gaseous InMeEt, name: ethyl(methyl)indium by ωB97M-V//ωB97X-D3(BJ) (remark: not checked against measurements) -> vertical IP 6.70 eV, adiabatic ionization energy (AIE) 5.75 eV, vertical EA 0.79 eV, adiabatic electron affinity EA_ad 1.25 eV, anion vertical detachment energy 1.47 eV